Calculated properties

crystal & case & theory & remark & adsorbate binding energy E$_{b}$ (more negative = stronger binding) [eV] \\
\hline
Si(OEt)4 adsorbed on hydroxylated monoclinic HfO2(-111), with 2.3 terminal OH and 2.3 bridging OH per nm² & undissociated, 0.76 molecules/nm² & r2SCAN+rVV10 & not checked against measurements & -2.64 \\